Calculated properties

Task: estimate the PBEsol on HSE06 geometries result for interstitial Si in 3C-SiC in F-43m (3C polytype, charge +2, spin 1, about C3v symmetry, nucleus: Si with 4 C at 1.82 to 2.01 Å and 1 Si at 2.38 Å, 2.38 Å from the atom with the most spin, mean of 3 alike) (remark: the ground state is unsure; the cell is far too small for this state; the isotropic part lacks core polarization).
Answer: ²⁹Si Fermi contact term -2.24 MHz and anisotropic ²⁹Si hyperfine constant b (A∥ = a + 2b) -0.57 MHz